Computed values

Compound, Space group, System, Functional, Remark, Result
Ca4Al2N (110) surface, "I4_1/amd, No. 141", 5.1 Å thick, r2SCAN meta-GGA, -, DOS within ~0.2 eV of EF 0.636 states/eV per atom
Y4Zn3Sn (10-10) surface, "R-3m, No. 166", 4.4 Å thick, r2SCAN meta-GGA, -, DOS within ~0.2 eV of EF 0.830 states/eV per atom
ScInAl, P-6m2, -, WC, -, DOS within ~0.2 eV of EF 0.434 states/eV per atom; average Fermi velocity 4.906 10⁵ m/s
TaNb2W3 (110) surface, "P4/mmm, No. 123", 6.8 Å thick, r2SCAN meta-GGA, -, DOS within ~0.2 eV of EF 0.911 states/eV per atom
LaPd7As2 (100) surface, "I4/mmm, No. 139", 8.3 Å thick, DFT (PBEsol), -, DOS within ~0.2 eV of EF 0.424 states/eV per atom
ZrNiAl-type LaPdSn, -, -, TM, -, DOS within ~0.2 eV of EF 0.313 states/eV per atom
Au4Ag3 (001) surface, "Immm, No. 71", 10.0 Å thick, DFT-LDA, -, DOS within ~0.2 eV of EF 0.264 states/eV per atom
ScAu5, P-62m, "(10-10) surface, 17.3 Å film", HSE06 hybrid DFT, -, DOS within ~0.2 eV of EF 0.388 states/eV per atom
HfCu2Al, "P6_3/mmc, No. 194", -, BEEF-vdW, -, DOS within ~0.2 eV of EF 0.336 states/eV per atom
SrAgCu2, "R3m, No. 160", -, DFT-LDA, -, DOS within ~0.2 eV of EF 0.384 states/eV per atom; average Fermi velocity 6.961 10⁵ m/s
Rh2AgZn3, "P4/mmm, No. 123", -, HISS, -, DOS within ~0.2 eV of EF 0.174 states/eV per atom
ScCo6Ge6 (10-11) surface, "P6/mmm, No. 191", 11.3 Å thick, DFT-LDA, -, DOS within ~0.2 eV of EF 0.718 states/eV per atom
Mn2Fe5Co (11-20) surface, "P-6m2, No. 187", 3.7 Å thick, HSE06 hybrid DFT, "doubtful: the cells may differ in a second way, such as a distortion that only some of them made, so their differences needn't come from the stated change", DOS within ~0.2 eV of EF 0.234 states/eV per atom; spin polarization around the Fermi energy -5.54 %; largest atomic spin magnetic moment 4.061 Bohr magnetons
ZnSn2Bi, "R3m, No. 160", -, TASK, -, DOS within ~0.2 eV of EF 0.361 states/eV per atom; average Fermi velocity 9.947 10⁵ m/s
Ca2Pd2Au3 (001) surface, "C2/m, No. 12", 12.8 Å thick, vdW-DF3-opt1, -, DOS within ~0.2 eV of EF 0.374 states/eV per atom
Ni5Si, Cmmm, -, DFT (PBEsol), -, DOS within ~0.2 eV of EF 1.197 states/eV per atom; spin polarization around the Fermi energy -18.60 %; G_Hill 92.30 GPa; Young's modulus E in the Hill approximation 245.0 GPa; largest atomic spin magnetic moment 0.123 Bohr magnetons; Poisson's ratio νH in the Hill approximation 0.327